cubic BN (F-43m) with C at 6.25% of the B positions and a dopant density of 5.3 × 10²¹ /cm³, without spin-orbit coupling, r2SCAN cell size and shape kept as before doping, periodically spaced neutral dopants, local point group 3m
functional: TASK on r²SCAN geometries
remark: not checked against measurements; the valence band edge is ill-defined
theoretical ε̄_p(maj) − EV of the in-gap C p level, majority spin: 3.62 eV
theoretical E − EV at the bottom of the majority-spin C p gap level: 3.15 eV
theoretical upper edge of the majority-spin C p in-gap level relative to the VBM: 3.82 eV
fractional occupation of the in-gap C p level in the majority spin channel: 100 %
C character of the majority-spin C p level in the band gap: 46 %

InAlP2 (P-4m2) with C on 12.5% of the Al sites (1.4×10²¹ cm⁻³), ordered alloy, periodic array of neutral dopants, at the undoped r2SCAN lattice, site symmetry m, no spin-orbit coupling
functional: LAK on r²SCAN geometries
remark: not checked against measurements; another form is close in energy, and other methods may prefer it; the valence band edge is ill-defined
theoretical ε̄_p(maj) − EV of the in-gap C p level, majority spin: 0.57 eV
theoretical E − EV at the bottom of the majority-spin C p gap level: 0.45 eV
theoretical upper edge of the majority-spin C p in-gap level relative to the VBM: 0.68 eV
fractional occupation of the in-gap C p level in the majority spin channel: 100 %
C character of the majority-spin C p level in the band gap: 30 %

AlN (P63mc) with C on 2.78% of the Al sites (1.3×10²¹ cm⁻³), periodic array of neutral dopants, at the undoped r2SCAN lattice, site symmetry m, no spin-orbit coupling
functional: DFT (r2SCAN)
remark: not checked against measurements
theoretical ε̄_p(maj) − EV of the in-gap C p level, majority spin: 2.65 eV
theoretical E − EV at the bottom of the majority-spin C p gap level: 2.57 eV
theoretical upper edge of the majority-spin C p in-gap level relative to the VBM: 2.69 eV
fractional occupation of the in-gap C p level in the majority spin channel: 100 %
C character of the majority-spin C p level in the band gap: 49 %